an extra Ni atom in amorphous SiBCN with 8% H, Fermi level at mid-gap
functional: DD-PBE0 on r2SCAN geometries
remark: not checked against measurements; the glass is a bond-switching model; the guest binds to a flaw of the glass in some cells
preferred charge state: 0.00 e

C_O with added F near the a-Al2O3/a-InGaZnO4 interface, d_int = 1.2 Å (in a-InGaZnO4, from interface #1)
functional: TASK
remark: one site in one model; shallow levels aren't counted; a nearby site is lower; a lower state of another sort isn't counted; includes a wider rearrangement of the stack; its depth differs with its charge
stable defect charge at EF − EV = 0, with EV that of a-InGaZnO4: 5 e
stable charge q with the Fermi energy at the amorphous InGaZnO4 conduction-band edge: -1 e

Zn substituting for Al at the Σ3 (112)[1-10] symmetric tilt grain boundary in RhAl with the CsCl structure, most favorable segregation site, 1 solute per 0.87 nm²
functional: r2SCAN meta-GGA
solute-to-nearest-Al distance for the Zn solute: 2.59 Å
solute-to-nearest-Rh distance for the Zn solute: 2.59 Å
atoms-in-molecules (AIM) charge of the Zn solute atom: 0.29 e
Voronoi atomic volume of segregated Zn: 13.9 Å³

a-In–Ga–Zn–O with cation ratio In:Ga:Zn = 10:1:1, In atom (bonded to 5 O; 3.74 Å from the defect) at an O vacancy (charge 0; the missing O was bonded to 4 In; nearest metals In at 1.5 Å, In at 1.9 Å, In at 2.4 Å, In at 2.6 Å and In at 3.7 Å)
functional: r2SCAN meta-GGA
remark: such values missed their lab check, which had only other elements; a learned potential made the glass; includes a lasting rearrangement of the glass
C_Q(¹¹⁵In): 163 MHz
asymmetry parameter η of the electric field gradient tensor: 0.80

crystalline InGaZnO4 (R3m) containing 7.7×10²⁰ cm⁻³ of substitutional Y on 6.25% of the Zn positions, crystal with separate Ga and Zn layers, neutral dopants in a periodic supercell, undoped r2SCAN lattice parameters, without SOC
functional: r2SCAN meta-GGA
remark: not checked against measurements
rms electron–defect scattering matrix element of the dopant multiplied by supercell volume Ω, for q = 0.60 Å⁻¹ at 1.09 eV from the conduction band edge: 9 eV Å³

TiBr adsorbed on Al-terminated Al3Ti(110) precovered with 5.7 Al(CH3) per nm², 1.4 nm² cell
functional: rev-vdW-DF2
remark: this method missed its lab check on clean surfaces; the layer rearranges into a lower form than its reference; the search may have missed a lower arrangement of the layer
E_form (ref. Ti(s), HBr(g), H2(g)): -2.30 eV

Ni3Si in Pm-3m, Ag migration by the vacancy mechanism, on Ni's site, paired with a vacancy of Ni
functional: optB86b-vdW on r2SCAN geometries
remark: the same calculation in r2SCAN missed its lab check; an upper bound
Q at fixed vacancy concentration: 0.81 eV

wurtzite GaN in P63mc, Cd on Ga's site next to Zn on Ga's site, charge 0, spin 1, about C1 symmetry, nucleus: Ga with 4 N at 1.93 to 1.95 Å, 4.8 Å from the atom with the most spin
functional: HSE06 hybrid DFT
CQ(⁶⁹Ga): 14.4 MHz
ηQ: 0.21
net unpaired spin inside the atomic Voronoi polyhedron: -0.006 electrons
net s-electron spin within the atom's projector augmented-wave sphere: -0.005 electrons
site-projected net spin of p character (PAW sphere): -0.007 electrons
d-orbital spin population in the atom's PAW sphere: 0.008 electrons

H-terminated Si(001)-(2×1) under +1.5% biaxial strain, neutral S atom on Si's site, 2.44 nm² supercell
functional: rev-vdW-DF2//r2SCAN+rVV10
remark: r2SCAN+rVV10 missed its lab check; may include the trapping of the dopant's carrier
layer-9-to-layer-4 segregation energy, inter-row position, negative values favour segregation: 0.09 eV
segregation energy to the 4th atomic layer from the 9th, under a dimer row (negative = energetically favored): 0.03 eV
segregation energy from the ninth to the sixth atomic layer, negative if favourable: -0.01 eV
energy of segregation from the ninth to the first atomic layer, with the H of that site evolved as ½ H2 gas, negative when favourable: -1.09 eV

Ni substituting for Al at the Σ5 (310)[001] symmetric tilt grain boundary in θ-CuAl2, 1.1 solute atoms per nm²
functional: PBEsol + Landauer transport
remark: the same calculation in r2SCAN missed its lab check on pure metals' clean boundaries; may include another fault beside the boundary; may not be converged
solute-induced increase in specific grain boundary resistance: 0.075 fΩ m²
RA product: 0.522 fΩ m²
R̄: 33.3 %
area-normalised Landauer conductance, G/A: 0.6380 ×10¹⁵ S/m²

gaseous Sn(NH2), name: amidotin
functional: binary-encounter-Bethe (BEB) theory on Hartree-Fock orbitals with an ωB97M-V threshold
remark: this method missed its lab check
total electron ionization (EI) cross-section maximum: 7.54 Å²

α-cristobalite SiO2(101) surface with 4.9 single silanol groups/nm², reaction Sn-O-H* + Sn(NMe2)4 → Sn-O-Sn(NMe2)3* + HNMe2 (next cycle's ligand exchange; following O-H* + SnCl4 → O-SnCl3* + HCl and then O-SnCl3* + H2O → O-SnCl2(OH)* + HCl and then O-SnCl2(OH)* + H2O → O-SnCl(OH)2* + HCl and then O-SnCl(OH)2* + H2O → O-Sn(OH)3* + HCl; the grafted Sn is bonded to one O and one OH of the surface), cell area 1.63 nm²
functional: HSE06-D3(BJ)//r2SCAN+rVV10
remark: r2SCAN+rVV10 missed its lab check on barriers; a barrierless path may exist; the starting surface has a lower form
ΔE‡ relative to the adsorbed reactants: 0.24 eV
E(TS) − E(separated reactants): -1.59 eV
back-reaction barrier from the surface-bound products: 0.88 eV
overall energy barrier including desorption (largest rise from any state to a subsequent one): 1.33 eV